hexagonal Sr₅P₃H in P6₃/mcm, No. 193 by DFT (r2SCAN) -> r2SCAN gap without the coupling 1.19 eV
monoclinic FeZnGe₂O₆ in C2/c, No. 15 by r2SCAN+U -> distance to the next valence band of its spin 0.16 eV
monoclinic Ag₄SF₂ in P2/m, No. 10 by DFT (r2SCAN) -> states at the Fermi level 0.20 per eV per atom
orthorhombic intermetallic Ni₃Cu in Cmmm, No. 65 by DFT (r2SCAN) (remark: metallic, and in good metals electrons carry most of the heat) -> bulk over shear modulus 2.32, longitudinal sound speed 5.90 km/s, transverse sound speed 3.09 km/s, mean sound speed 3.45 km/s, Debye temperature 466 K, minimum lattice thermal conductivity 1.4 W/(m K)
tetragonal Ac₂PuN₄ (actinium plutonium nitride) in I4/mmm, No. 139 by DFT (r2SCAN) -> colour CIELAB (L*) 59, colour CIELAB (a*) -3, colour CIELAB (b*) -5, colour CIELAB (C*) 6
monoclinic Rb₃La₂NdTe₆ (rubidium lanthanum neodymium telluride) in C2/m, No. 12 by r2SCAN+rVV10 shifted to the HSE06 gap -> refractive index at 589 nm (perpendicular to the ab plane) 2.54, refractive index at 589 nm (along b) 2.81, refractive index at 589 nm (along a) 2.81
Zr2RuIr3Si4 in P-4m2 by DFT (r2SCAN) -> absorption of a small sphere in water (400 to 700 nm) 12 μm²/μm³, absorption of a small sphere in water (700 to 1350 nm) 7.3 μm²/μm³
rhombohedral K₄MgCl₆ (potassium magnesium chloride) in R3̄c, No. 167 by r2SCAN+rVV10 -> computed least direct gap 5.76 eV
orthorhombic CsAgNpSe₃ (cesium silver neptunium selenide) in Cmcm, No. 63 by r2SCAN+rVV10 -> field gradient Vzz (Cs) 5.88 ×10²¹ V/m², field gradient's asymmetry (Cs) 0.15, quadrupole coupling size (Cs) 0.488 MHz, highest NQR line (Cs) 0.104 MHz, field gradient Vzz (Ag) -2.78 ×10²¹ V/m², field gradient's asymmetry (Ag) 0.55
monoclinic Y₂Ag₃BiS₆ (yttrium silver bismuth sulfide) in C2/m, No. 12 by r2SCAN with spin–orbit coupling -> r2SCAN gap with the coupling 1.18 eV
La3Pt3Ga in C2/m by DFT (r2SCAN) -> plasma frequency 2.87 eV, rms Fermi velocity 3.32 ×10⁵ m/s, resistivity times mean free path 21.5 ×10⁻¹⁶ Ω m², lowest plasma frequency 2.63 eV, highest plasma frequency 3.15 eV, resistivity times mean free path along best axis 17.8 ×10⁻¹⁶ Ω m²
orthorhombic PdGe₄ (palladium germanide) in Ccce, No. 68 by DFT (r2SCAN) -> states at the Fermi level 0.28 per eV per atom